First-principles data

Ga1 Rh3, (111)-oriented film, about 13 Å thick, with In for the outermost Ga / HSE06 / calculated band gap 0.00 eV
rubidium triiodide (space group Pnma, #62), (010) slab, 13.1 Å film / mBEEF / ionization potential 6.39 eV
B2 Mo3 (space group P4/mbm, #127), germanium incorporated on the molybdenum sublattice (6-fold site), 4.17% Ge / r2SCAN / density of states within about 0.4 eV of the Fermi level 0.485 states/eV per atom
GaAl6As7 (space group R3), neutral Al vacancy (site 1 of 2), 56-atom cell / r²SCAN+rVV10 / net spin moment of the cell 3 μB / largest spin moment on one atom 0.329 μB